Computed values

[r²SCAN+rVV10 fit to orders, Monte Carlo] manganese monosulfide (MnS) (No. 129): T_N (fit to magnetic configurations) = 632 K; vs experimental value: MnS (Fm-3m): Néel temperature = 165 K (fcc lattice of Mn ions)